* Sc-Au-Zn-Al compound ScAu$_4$Zn$_2$Al (space group R-3m), neutral Au-on-Sc antisite defect, 32 atoms/cell: r²SCAN DOS near E$_F$ (about ±0.4 eV) 0.326 states/eV per atom
* Zn-In-Ga compound Zn$_6$InGa$_8$ (space group R-3): HSEsol (remark: doubtful) DOS near E$_F$ (about ±0.4 eV) 0.315 states/eV per atom
* Zr-W-Zn compound Zr$_4$WZn$_3$ (space group P4/mmm), Al incorporated on the Zn sublattice (next to 1 W, 5 Zn and 8 Zr), substitution level 1/12: HSE DOS near E$_F$ (about ±0.4 eV) 0.510 states/eV per atom
* Mn$_6$Sn$_2$CN (space group C2/m): HSE (remark: doubtful: it relaxed to a cell whose proportions differ from the given one's by over 8%) DOS near E$_F$ (about ±0.4 eV) 0.217 states/eV per atom, spin polarisation of the electronic states near the Fermi level 19.12 %, maximum site-projected spin moment 4.159 μB, ΔE$_{mix}$ vs. Cmcm Mn$_3$SnN and Cmcm Mn$_3$SnC -2.200 meV atom⁻¹
* ZrNi$_2$Si$_2$ (zirconium nickel silicide) (space group I4/mmm), Ga incorporated on the Si sublattice, x_Ga = 5.56%: HSE DOS near E$_F$ (about ±0.4 eV) 0.395 states/eV per atom
* TiTa2WN4 (space group P3m1): optB88-vdW DOS near E$_F$ (about ±0.4 eV) 0.257 states/eV per atom
* Hf-Zr-Zn compound HfZrZn$_4$ (space group F-43m), neutral Zn-on-Zr antisite defect, 24 atoms/cell: HISS DOS near E$_F$ (about ±0.4 eV) 0.554 states/eV per atom
* WVO$_4$ (tungsten vanadium oxide) (space group I4$_1$md), N incorporated on the O sublattice (next to 2 V and 1 W), x_N = 4.17%: GGA-PBEsol DOS near E$_F$ (about ±0.4 eV) 0.405 states/eV per atom
* WMo$_2$SnS$_8$ (tungsten molybdenum tin sulfide) (space group P3m1), neutral Mo monovacancy (site 2 of 2), 36 atoms/cell: r²SCAN+rVV10 DOS near E$_F$ (about ±0.4 eV) 0.105 states/eV per atom
* La$_8$GeP$_3$Te$_4$ (space group R-3m): HSE DOS near E$_F$ (about ±0.4 eV) 0.300 states/eV per atom
* FeAl$_6$Ge$_2$ (iron aluminum germanide) (space group P31m), As incorporated on the Ge sublattice, substitution level 1/12: r²SCAN (remark: doubtful: the cells may differ in a second way, such as a distortion that only some of them made, so their differences needn't come from the stated change) DOS near E$_F$ (about ±0.4 eV) 0.262 states/eV per atom
* Ta$_2$Pt$_2$Se$_5$Te$_3$ (space group P3m1), neutral Se-on-Te antisite defect (site 2 of 3), 36 atoms/cell: rVV10 DOS near E$_F$ (about ±0.4 eV) 0.466 states/eV per atom